DFT results

monoclinic zirconium(IV) oxide, Ge replacing Zr adjacent to Sc replacing Zr, charge 0, spin 1/2, about C1 symmetry, nucleus: Zr with 7 O at 2.04 to 2.33 Å, 2.17 Å from the atom with the most spin by PBEsol on HSE06 geometries (remark: a lower, rearranged state exists; the isotropic part lacks core polarization) => axial hyperfine parameter b of ⁹¹Zr (defined by A∥ = a + 2b) -0.86 MHz